Simulation summary

When the initial uptake of trimethylaluminium after the inhibitor (dimethylamino)trimethylsilane (100 Pa; a layer with a one-molecule gap in each cell wherever it stays) on pair of bare Cu(111) and, as its reference, amorphous SiO<sub>2</sub> with 4.1 OH/nm² (p<sub>precursor</sub> = 10 Pa) is calculated with transition-state theory on optB88-vdW//r2SCAN+rVV10 (no better than guessing on published processes) (remark: r2SCAN+rVV10 missed its lab check on sticking probabilities; first steps on ideal surfaces, not a film's selectivity; one patch of a glass that a learned potential made; the limits are for a further step that takes 1 s or no time; the slab has a lower form; this approach missed its lab check on selectivity; uptake on Cu(111) may be too high; uptake on SiO2 is rough), the lower bound on the uptake rate on Cu(111) relative to that on SiO<sub>2</sub> at 150 °C, as log10 is -6.1, the lower bound on the uptake rate on Cu(111) relative to that on SiO<sub>2</sub> at 250 °C, as log10 is -4.7, the upper bound on log10 of the uptake-rate ratio, Cu(111) to SiO<sub>2</sub>, at 150 °C is 2.5 and the upper bound on log10 of the uptake-rate ratio, Cu(111) to SiO<sub>2</sub>, at 250 °C is 3.1.